Computed values

compound  space group  case  theory  remark  ΔE_sub [eV]
monoclinic yttrium(III) oxide  -  Cd replacing Y (Cd(Y)) (site 1 of 3), 1 in 18  AM05  doubtful: it includes the strain energy of another functional's geometry  8.08
cubic Ca6Sn2NS  Fm-3m  Sr replacing Ca (Sr(Ca)), 1 in 18  PBEsol  -  0.29
rock-salt ZnO  Fm-3m  Ca substituting for Zn, 1 in 27  PET-OMat-S+D3(BJ) (machine-learned potential)  -  -3.34
M-type gadolinium orthotantalate  -  Lu replacing Gd (Lu(Gd)), 1 in 4  HSE06  doubtful: it includes the strain energy of another functional's geometry  -0.03
monoclinic lutetium vanadate  C2/c  Sn replacing Lu (Sn(Lu)), 1 in 4  r²SCAN  -  7.31
LiNbO3-type zinc metatitanate  R3c  In replacing Ti (In(Ti)), 1 in 14  optB88-vdW  doubtful: it includes the strain energy of another functional's geometry  6.67
monoclinic In7GaSe6S2  Pm  P replacing S (P(S)) (site 2 of 2), 1 in 4  LDA  doubtful: it includes the strain energy of another functional's geometry  1.96
triclinic Cu2ZnSnS3Se  P1  As replacing S (As(S)) (site 2 of 3), 1 in 12  MACE-MPA-0+D3(BJ) (machine-learned potential)  -  1.22
Cd5OS4  I-4m2  P substituting for S (site 2 of 2), 1 in 12  HSE06  -  2.66
monoclinic CsVP2S7  C2  Sb replacing P (Sb(P)), 1 in 6  r2SCAN+D3(BJ)  doubtful: it includes the strain energy of another functional's geometry  1.64
orthorhombic Ni8AgCu4Sn3  Pmmm  Ge replacing Sn (Ge(Sn)) (site 1 of 2), 1 in 6  MACE-MPA-0 (machine-learned potential)  -  -0.31
orthorhombic silicon dioxide  Pmma  F replacing O (F(O)) (site 2 of 4), 1 in 24  PBEsol  doubtful: the cell's symmetry or starting geometry may have kept it from a lower structure  3.35